Computed values

r2SCAN meta-GGA gives an O atom (bonded to 1 In and 3 Zn; 2.60 Å from the defect) at two interstitial H from a split H2 (charge 0; as one H on metal and a hydroxyl; the metals nearest to either H are Zn at 1.7 Å, Zn at 1.8 Å, Zn at 2.2 Å, In at 2.6 Å and In at 2.8 Å) in a-In–Ga–Zn–O with cation ratio In:Ga:Zn = 2:1:3 (remark: such values missed their lab check; a learned potential made the glass) a ¹⁷O quadrupole coupling constant (C_Q) of -2.24 MHz and a η (EFG) of 0.79.
LAK on r2SCAN geometries gives an O atom (bonded to 1 In and 3 Zn; 3.00 Å from the defect) at interstitial H (charge +1; as a hydroxyl; nearest metals Zn at 2.2 Å, Zn at 2.3 Å, Zn at 2.4 Å, Zn at 2.5 Å and Zn at 2.6 Å) in amorphous In-Zn oxide (In:Zn = 1:5) (remark: such values missed their lab check; a learned potential made the glass) a ¹⁷O quadrupole coupling constant (C_Q) of -3.39 MHz.
RPBE//rev-vdW-DF2 predicts that Al(CH3CH(CH2)CH3)3 adsorbed on Al/Ni-terminated NiAl(110) precovered with 1.2 iPr-amd per nm² (1.64 nm² cell, iPr-amd: N,N'-diisopropylacetamidinate) (remark: the same calculation in rev-vdW-DF2 missed its lab check on clean surfaces; it may split as it lands) has an adsorption energy, with more negative values meaning stronger binding of 1.03 eV.
DD-RSH-CAM gives a Ce substitutional in diamond-cubic germanium (remark: an unsure finite-size correction; spin-orbit coupling matters here, and is left out; less sure for a partly filled d or f shell; a charge may not be stable; not converged with the cell's size; this method missed its lab check) a charge-state transition level (+/0) referenced to the VBM of 0.02 eV, a charge-state transition level (+/0) under the CBM of 0.69 eV, a charge-state transition level (0/-) referenced to the VBM of 0.21 eV and a charge-state transition level (0/-) under the CBM of 0.50 eV.
optB88-vdW//rev-vdW-DF2 gives chd adsorbed on Ir(111) precovered with 1.9 (MeCp) per nm² (1.61 nm² cell, chd: 1,3-cyclohexadiene) (remark: the same calculation in rev-vdW-DF2 missed its lab check on clean surfaces) an adsorption energy, with more negative values meaning stronger binding of -2.12 eV.
PW6B95-D3(BJ)//ωB97X-D3(BJ) gives the reactant complex of the gas-phase oxidative addition Rh(acac) + HBr → RhH(acac)Br (triplet; acac: acetylacetonate) (remark: not checked against measurements; a ground state's spin is unsure) an enthalpy minus the summed enthalpies of the isolated reactants, all at 298 K of -61.0 kJ mol⁻¹.
harmonic transition-state theory on rev-vdW-DF2 predicts that the reaction Al(EtCp)Cl* → Al(EtCp)* + Cl* on Al/Ir-terminated IrAl(110) (remark: this method missed its lab check on barriers; an adsorbate's ring lies on the surface, and has nearly left its metal) has a log10 of the forward rate constant in s⁻¹ at 200 °C of -0.6, a log10 of the forward rate constant in s⁻¹ at 300 °C of 1.5 and a log10 of the forward rate constant in s⁻¹ at 400 °C of 3.1.
PBE0-D3(BJ)//ωB97X-D3(BJ) gives the entrance-channel complex of the gas-phase AlH(CH3)2 + Br → AlH(CH2)(CH3) + HBr abstraction (S = 1/2) (remark: not checked against measurements) an enthalpy minus the summed enthalpies of the isolated reactants, all at 298 K of -136.8 kJ mol⁻¹.
B3LYP-D4/C-PCM predicts that the second intermediate in the aqueous cleavage of the Si-C bond of SiF3-CH=CH2 (a cluster model of a low-k film, as made or after a plasma) by OH⁻ (3 further explicit waters, etchant at 1 mol/L, associative path; at this point: adduct) has a length of the Si–C bond to the leaving group of 1.908 Å.
ωB97M-V/SMD//B3LYP-D4 predicts that the aqueous scission of the indium–nitrogen bond in InF2(H2O)-NHIn(OH)2(H2O) (a molecular model for InN) by HF in the presence of H3O⁺ (extra explicit H2O: 3, etchant: 1 mol/L, preassociated, pathway: metal binds incoming ligand first) (remark: this method missed its lab check; includes the metal's uptake of water; the metal may hold too few waters; forms with a further bridge, which can be much lower, were left out) has a Gibbs energy change ΔG for forming the prereaction complex from the separated reactants at 25 °C of -125.8 kJ mol⁻¹, a G(TS1) − G(separated reactants) for In–F formation at 25 °C of -101.7 kJ mol⁻¹, a ΔG of the intermediate vs. separated reactants (bond intact, new ligand other than H2O on the metal, 25 °C) of -142.8 kJ mol⁻¹, a ΔG(TS2, In–N cleavage + 2 H transfers) vs. separated reactants at 25 °C of -58.6 kJ mol⁻¹ and a Gibbs free energy change from the separated reactants to the product complex at 25 °C of -157.3 kJ mol⁻¹.
B2GP-PLYP-D3(BJ)//ωB97X-D3(BJ) predicts that gaseous VCl3(NEt2) (name: trichloro(diethylamido)vanadium) (remark: not checked against measurements) has a VDE (anion) of 3.77 eV.
DFT (PBEsol) gives the band of the N-H stretch of hydrogen-bonded NH bonded to two Si (one mode per cell) at the reacting site after the step N-H* + SiPh(OMe)3 → N-SiPh(OMe)2* + MeOH on (0001)-oriented β-Si3N4 with 6.0 NH2 and 6.0 NH surface species per nm² (cell covering 1.5 square nanometres) (remark: the product may have lower forms) an average length of the stretching bonds of 1.048 Å.
HISS predicts that near-interfacial interstitial C in a stack of nitrided SiO2 on the polar faces of 4H-SiC (5.5 Å into the amorphous SiO2 from interface 1, the Si face, (0001), of 4H-SiC against nitrided SiO2, bonded to 1 O + 1 Si at charge +2, bonded to 1 O + 2 Si at charge -1, Fermi level at the VBM of 4H-SiC, against graphite) (remark: one site in one model; includes a wider rearrangement of the stack; the defect moves or rebonds away from this site; not checked against measurements) has an E_form(q = -1) of 7.64 eV.
TASK on r2SCAN+rVV10 geometries gives a shorted capacitor of polar (Pca21) Hf0.5Zr0.5O2 (001) between Ti-ended TiN(111) electrodes (8 cation planes thick, ordered alloy, rock-salt TiN strained to fit the film, abrupt single-domain model, polarization counted from cubic fluorite, with 1/2 O removed and 1/2 F added for each outermost cation at its top interface, polarized toward the top interface) (remark: not checked against measurements; the reference film became distorted at an interface) a shift in the top-electrode electron injection barrier, referenced to the stoichiometric interface of 0.44 eV.
r2SCAN ΔSCF on r2SCAN+rVV10 geometries gives an N atom (bonded to 2 C and Si, and to In of the surface) of intact adsorbed SiMe2(NMe2)2 on bare InP(110) (coverage 0.68 per nm²) (remark: its lab check passed, but had no case like this) a N 1s binding energy (referenced to the vacuum level of the adsorbate-free surface, calibrated to one measured line) of 404.06 eV.
PBEsol on r2SCAN+rVV10 geometries predicts that an unsupported 6-cation-layer slab model of the rutile (P42/mnm) GeO2 (101) surface (2×1 slab, coverage of 6 H2O per 46 Å² on each face) (remark: not checked against measurements) has a total energy referenced to the bulk P42/mnm rutile phase and isolated H2O molecules (T = 0 K) of -244.6 meV per cation.
HSE06 hybrid DFT predicts that a La substitutional on Hf adjacent to a W substitutional on Hf in monoclinic hafnium dioxide in P21/c (charge 0, spin 1/2, about C1 symmetry, nucleus: O with 1 W at 1.93 Å, 1 Hf at 2.09 Å and 1 La at 2.44 Å, 1.93 Å from the atom with the most spin) has a Fermi contact hyperfine coupling a_iso of ¹⁷O of 0.29 MHz, an anisotropic part b of the ¹⁷O hyperfine interaction (A∥ = a_iso + 2b) of -9.28 MHz, a ¹⁷O CQ of -3.42 MHz, a quadrupole asymmetry parameter of 0.77, a N↑ − N↓ in the atom's Voronoi cell of 0.057 electrons and a p-orbital spin population in the atom's PAW sphere of 0.027 electrons.
r2SCAN meta-GGA gives an Ir atom dissolved interstitially in amorphous La2Hf2O7 (charge state +1, averaged over cells) (remark: a learned potential made the glass) a Bader charge of Ir in the initial-state minimum before the hop of 0.41 e, a net spin moment at the start of migration of 0.0 μ_B, a minimum Ir–neighbour separation at the beginning of the migration path of 2.04 Å and an initial-state strain energy of the glass matrix for migration of 1.41 eV.
ωB97M-V/SMD//B3LYP-D4 predicts that the aqueous cleavage of the Ti-O bond of Ti(OH)3-OSi(OH)3 (a cluster model of a silicate of Ti) by HF with H3O⁺ (3 further explicit waters, etchant at 1 mol/L, its parts already together, a path on which the metal first binds the new group) (remark: this method missed its lab check; includes the metal's uptake of water; the metal may hold too few waters; forms with a further bridge, which can be much lower, were left out) has a Gibbs energy change ΔG for forming the prereaction complex from the separated reactants at 25 °C of -27.1 kJ mol⁻¹, a Gibbs energy change at 25 °C from the separated reactants to the first intermediate (bond uncleaved, metal bearing a new group other than water) of -69.5 kJ mol⁻¹, a free energy of intermediate 2, with the bond unbroken and a new non-aqua ligand on the metal centre, relative to the isolated reactants at 25 °C of -47.8 kJ mol⁻¹, a Gibbs free energy of TS3 (Ti-O bond cleavage) relative to the separated reactants at 25 °C of -31.4 kJ mol⁻¹ and a Gibbs free energy change from the separated reactants to the product complex at 25 °C of -41.7 kJ mol⁻¹.
PBEsol ΔSCF on HSE06 geometries predicts that an O atom (bonded to 4 Hf at 2.14 to 2.31 Å; 2.3 Å from the defect's centre; 5.2 Å into the monoclinic HfO2 from the interface) at an O vacancy (charge +1; spin moment 1 μB; 5.9 Å into the monoclinic HfO2 from the interface) in a stack of monoclinic HfO2(001) on amorphous SiO2 (remark: atoms' shifts narrowly missed their lab check; one small model of the interface) has an initial-state contribution to the O 1s core-level shift relative to the average line inside defect-free monoclinic HfO2 of 0.77 eV and a final-state binding-energy shift ΔE_final of O 1s w.r.t. the interior average of pristine monoclinic-phase HfO2 of -0.10 eV.
LAK on r2SCAN geometries gives an O atom (bonded to 3 Ga; 2.65 Å from the defect) at an O vacancy holding one H (charge -1; as H on metal; the missing O was bonded to 3 Ga; nearest metals Ga at 2.0 Å, Ga at 2.0 Å, Ga at 2.6 Å, Ga at 2.7 Å and Ga at 3.0 Å) in Ga2O3 (amorphous) (remark: such values missed their lab check; a learned potential made the glass; metals trap two of the electrons) a ¹⁷O quadrupole coupling constant (C_Q) of 4.20 MHz.
HSE06 hybrid DFT predicts that a Sb substitutional on Zn in wurtzite zinc monoxide in P63mc (overall spin moment 0 μB when the defect charge is +3, 1 μB when it is +2, metastable arrangement when it is +3) (remark: one charge is never the lowest (negative U); from an extrapolated curve; such values missed their lab check) has a relaxation energy in charge state +2, from the equilibrium geometry of charge state +3 of 0.78 eV and a Huang–Rhys factor S for relaxation in charge state +2 from the geometry of charge state +3 of 16.
optB88-vdW//rev-vdW-DF2 gives adsorbed O atom on F-precovered Rh(111), F precoverage 11.9 × 10¹⁴ cm⁻² (1.01 nm² of surface per periodic cell) (remark: the same calculation in rev-vdW-DF2 missed its lab check on clean surfaces) a ΔE_form (ref. H2O(g) and H2(g)) of 1.10 eV and a weakening of adsorption relative to the clean surface (positive if weaker) of 0.94 eV.
rev-vdW-DF2 gives Cl diffusion along the coincidence interface of Ir(111) with two sheets of graphene (coincidence lattice of 13:16 surface meshes, azimuthal rotation 13.9°, graphene strained by -0.5% and -0.5%) (remark: the same calculation in r2SCAN missed its lab check; an idealized interface) an energy change on segregation from the lowest-energy site in bulk Ir (negative if energetically favourable) of -4.19 eV.